* interface between Ag(111) and ZnTiO3(10−14): r2SCAN+rVV10 interfacial spacing d 1.78 Å
* interface between Ni(001) and rutile-type TiO2(101): r2SCAN+rVV10 interfacial spacing d 1.55 Å
* Ni(111) on Ga2O3(11−20) (corundum structure): r2SCAN+rVV10 interfacial spacing d 1.57 Å
* interface between Rh(001) and InTaO4(010): r2SCAN+rVV10 interfacial spacing d 1.97 Å
* interface between Os(0001) and CaF2(110): r2SCAN+rVV10 interfacial spacing d 2.22 Å
* Pd(001) on In2O3(01−12) (corundum structure): r2SCAN+rVV10 interfacial spacing d 2.04 Å
* interface between K(110) and tetragonal zirconia-type ZrO2(101): r2SCAN+rVV10 interfacial spacing d 2.33 Å
* interface between Au(111) and Bi2O3(010): r2SCAN+rVV10 interfacial spacing d 2.37 Å
* interface between Nb(110) and Sc2O3(110): r2SCAN+rVV10 interfacial spacing d 1.94 Å
* interface between In(101) and CeO2(111): r2SCAN+rVV10 interfacial spacing d 2.37 Å
* Ni(111) on ThO2(111) (fluorite structure): r2SCAN+rVV10 interfacial spacing d 2.07 Å
* Al(001) on Al2O3(11−20) (corundum structure): r2SCAN+rVV10 interfacial spacing d 1.67 Å